DFT-r2SCAN gives CsNaThF<sub>6</sub> (space group Cc, No. 9) a V/N of 18.3 Å3/atom.

DFT-PBE predicts that GdTiSi (space group P4/nmm, No. 129) has a crystal density of 6.16 g/cm^3, a ΔE vs. competing phases of -2 meV/atom, an atomisation energy per atom of 5.16 eV/atom and a density of states at the Fermi energy of 0.77 per eV per atom.

DFT-r2SCAN predicts that LiTi<sub>4</sub>O<sub>5</sub> (space group I4/m, No. 87) has a crystal density of 5.05 g/cm^3, a ΔE vs. competing phases of 102 meV/atom, an atomisation energy per atom of 6.18 eV/atom and a density of states at the Fermi energy of 0.41 per eV per atom.

DFT-r2SCAN predicts that LaNi2Ge2 (space group I4/mmm) (no spin) has a crystal density of 7.69 g/cm^3, an atomisation energy per atom of 4.90 eV/atom and a density of states at the Fermi energy of 0.80 per eV per atom.